Computed values

| Formula | System | Method | Remark | Cu–N interatomic distance (4 closest N neighbours) [Å] | Stretching force constant between copper and each of its 4 nearest nitrogen atoms [eV/Å²] |
|---|---|---|---|---|---|
| c-boron nitride | copper-on-boron substitution, q = -2 | HSE06 | from a small supercell, whose images affect the defect strongly | 1.82 | 17.3 |